| formula | symmetry | system | theory | result |
|---|---|---|---|---|
| gamma0-Li₂MgSiO₄ | - | at T = 300 K | r2SCAN | ω at 50% κ_ph accumulation (100 nm grains) 106 cm-1; ω at 90% κ_ph accumulation (100 nm grains) 227 cm-1 |
| ReTe₂ | No. 2 | - | HSE06 with spin–orbit coupling | intrinsic conductivity normalised by the relaxation time τ at 600 K 0.0039 ×10¹⁸ per Ω m s; intrinsic conductivity normalised by the relaxation time τ at 900 K 0.091 ×10¹⁸ per Ω m s |
| MgPdF₆ | No. 148 | at T = 600 K | r2SCAN | frequency at 50% cumulative lattice thermal conductivity 67 cm-1; frequency at 90% cumulative lattice thermal conductivity 173 cm-1 |
| BaGa₂Sb₂O₇ | No. 155 | holes | HSE06 with spin–orbit coupling | Seebeck coefficient S at T = 600 K and doping concentration 1e+18 cm⁻³ 679 μV K⁻¹; Seebeck coefficient S at T = 600 K and doping concentration 1e+19 cm⁻³ 482 μV K⁻¹; Seebeck coefficient S at T = 600 K and doping concentration 1e+20 cm⁻³ 290 μV K⁻¹; Seebeck coefficient S at T = 600 K and doping concentration 1e+21 cm⁻³ 137 μV K⁻¹ |